{"compound": "single gas-phase pair of neutral Ta and Pt atoms", "system": "lab energies for Pt on stationary Ta, classical scattering off the repulsive wall of the lowest electronic state found", "method": "scalar-relativistic r2SCAN", "remark": "not checked against measurements", "nuclear stopping cross section per target atom at a projectile energy of 208 eV [eV Å²]": 539, "nuclear stopping cross section per target atom at a projectile energy of 623 eV [eV Å²]": 1110, "nuclear stopping cross section per target atom at a projectile energy of 2078 eV [eV Å²]": 2260, "nuclear stopping cross section per target atom at a projectile energy of 6234 eV [eV Å²]": 4010}
{"compound": "single gas-phase pair of neutral Cr and Lu atoms", "system": "lab energies for Cr on stationary Lu, classical scattering off the repulsive wall of the lowest electronic state found", "method": "scalar-relativistic r2SCAN", "remark": "not checked against measurements", "nuclear stopping cross section per target atom at a projectile energy of 130 eV [eV Å²]": 176, "nuclear stopping cross section per target atom at a projectile energy of 389 eV [eV Å²]": 345, "nuclear stopping cross section per target atom at a projectile energy of 1297 eV [eV Å²]": 671, "nuclear stopping cross section per target atom at a projectile energy of 3892 eV [eV Å²]": 1100}
{"compound": "an isolated pair of neutral Rh and Cs atoms", "system": "lowest electronic state found, classical scattering by the repulsive part of the potential, Rh striking Cs at rest, by laboratory energy", "method": "scalar-relativistic r2SCAN", "remark": "not checked against measurements", "nuclear stopping cross section per target atom at a projectile energy of 177 eV [eV Å²]": 458, "nuclear stopping cross section per target atom at a projectile energy of 532 eV [eV Å²]": 920, "nuclear stopping cross section per target atom at a projectile energy of 1774 eV [eV Å²]": 1750, "nuclear stopping cross section per target atom at a projectile energy of 5323 eV [eV Å²]": 2850}
{"compound": "single gas-phase pair of neutral Na and Ir atoms", "system": "lab energies for Na on stationary Ir, classical scattering off the repulsive wall of the lowest electronic state found", "method": "scalar-relativistic r2SCAN", "remark": "not checked against measurements", "nuclear stopping cross section per target atom at a projectile energy of 112 eV [eV Å²]": 76.7, "nuclear stopping cross section per target atom at a projectile energy of 336 eV [eV Å²]": 141, "nuclear stopping cross section per target atom at a projectile energy of 1120 eV [eV Å²]": 242, "nuclear stopping cross section per target atom at a projectile energy of 3359 eV [eV Å²]": 363}